DFT results

At the r²SCAN+rVV10 level, C12H8Eu2N4O14 in C2/c shows a number of electrons in occupied 2p states per O atom of 4.7, a centre of gravity of the occupied O 2p states with respect to the top of the valence band of -3.22 eV, a number of electrons in occupied 2p states per N atom of 3.6, a centre of gravity of the occupied N 2p states with respect to the top of the valence band of -4.75 eV, a number of electrons in occupied 1s states per H atom of 0.5 and a centre of gravity of the occupied H 1s states with respect to the top of the valence band of -6.96 eV. At the r²SCAN+rVV10 level, NpI2Cl3 in Imm2 shows a number of electrons in occupied 6d states per Np atom of 2.4, a number of electrons in occupied 5f states per Np atom of 3.9, a centre of gravity of the occupied Np 5f states with respect to the top of the valence band of -1.34 eV, a number of electrons in occupied 5p states per I atom of 5.0, a centre of gravity of the occupied I 5p states with respect to the top of the valence band of -1.25 eV and a number of electrons in occupied 3p states per Cl atom of 5.2. According to r²SCAN, VCrC in Fdd2 has a number of electrons in occupied 3d states per V atom of 3.9, a centroid of the occupied V 3d PDOS (E_F = 0) of -2.48 eV, a number of electrons in occupied 3d states per Cr atom of 5.0, a centroid of the occupied Cr 3d PDOS (E_F = 0) of -2.64 eV, a number of electrons in occupied 2p states per C atom of 3.3 and a centroid of the occupied C 2p PDOS (E_F = 0) of -4.83 eV. At the r²SCAN+rVV10 level, CdC4O4·2H2O in P21/c shows a number of electrons in occupied 2p states per O atom of 4.9 and a centre of gravity of the occupied O 2p states with respect to the top of the valence band of -4.78 eV. At the r²SCAN level, ZrNiBN in P4/nmm shows a number of electrons in occupied 2p states per N atom of 4.1 and a centroid of the occupied N 2p PDOS (E_F = 0) of -5.70 eV. According to r²SCAN+rVV10, Ag2SnTeSe2 in Cmc2_1 has a number of electrons in occupied 4d states per Ag atom of 9.8, a centre of gravity of the occupied Ag 4d states with respect to the top of the valence band of -3.57 eV, a number of electrons in occupied 5s states per Sn atom of 1.3, a centre of gravity of the occupied Sn 5s states with respect to the top of the valence band of -8.37 eV, a number of electrons in occupied 5p states per Sn atom of 2.1 and a number of electrons in occupied 5s states per Te atom of 1.8. According to r²SCAN+rVV10, RbPaOSe2 in P2_1/m has a number of electrons in occupied 2p states per O atom of 4.4, a centre of gravity of the occupied O 2p states with respect to the top of the valence band of -2.97 eV, a number of electrons in occupied 4p states per Se atom of 4.5 and a centre of gravity of the occupied Se 4p states with respect to the top of the valence band of -1.07 eV. At the r²SCAN level, Nb4ZnC2 in Cmcm shows a number of electrons in occupied 4d states per Nb atom of 4.2, a centroid of the occupied Nb 4d PDOS (E_F = 0) of -2.94 eV, a number of electrons in occupied 3d states per Zn atom of 9.9, a centroid of the occupied Zn 3d PDOS (E_F = 0) of -7.50 eV, a number of electrons in occupied 2p states per C atom of 3.2 and a centroid of the occupied C 2p PDOS (E_F = 0) of -4.34 eV.